First-principles data

compound, symmetry, case, theory, result
LiCa2PSe, "P4/mmm, no. 123", -1.5% (001) biaxial strain, PET-OMat-S (machine-learned potential), volume per atom 25.7 Å³/atom
LiLaNBr, "R3m, no. 160", -, PBEsol, lattice parameter along the a axis 3.843 Å; c 19.60 Å; ρ 4.764 g/cm³; avg. NN distance r_NN 2.178 Å
Sr4Zn, I4/m, -, PET-OMAD-S (machine-learned potential), volume per atom 42.3 Å³/atom
Sc2AsS, "P63/mmc, no. 194", -, PET-OMat-S (machine-learned potential), min. optical phonon freq. at Γ (imag. as negative) 80.86 cm⁻¹